An argon interstitial (Ar<sub>i</sub>) in tetragonal CuAl<sub>2</sub> (space group I4/mcm) (argon pressure of 1 bar, provided no compound is formed) was studied in PBEsol on rescaled r2SCAN geometries (remark: not checked against measurements; the small cell strains the interstitial, raising its energy), where its base-10 logarithm of the solid solubility of argon at 100 °C in atoms per matrix atom equals -87.1, its base-10 logarithm of the solid solubility of argon at 400 °C in atoms per matrix atom equals -51.4 and its base-10 logarithm of the solid solubility of argon at 800 °C in atoms per matrix atom equals -34.7.